Calculated properties

DFT (PBEsol) predicts that Sc3As2S (P-3m1) (+1.2% biaxial strain in the (0001) plane) has a theoretical VBM–CBM gap of 0.00 eV.

PBEsol+SOC gives GaLu2 (I4/mmm) (on the lattice of Y2Ga) a theoretical VBM–CBM gap of 0.00 eV.

HSEsol predicts that Ti4AsInN2 (P-6m2) has a theoretical VBM–CBM gap of 0.00 eV.

r²SCAN+D3(BJ) predicts that ordered Ge0.5Si0.5C (P-6m2) (+1.5% uniaxial strain along [1-100]) has a theoretical VBM–CBM gap of 1.74 eV.